Computed values

Q: What does DFT (LDA) give for iridium monoboride (IrB) (P-6m2, no. 187)?
A: The density of states within about 0.2 eV of the Fermi level is 0.398 states/eV per atom, the mean Fermi velocity is 4.443 10⁵ m/s and the energy relative to the P4/nmm structure is -15.13 meV/atom.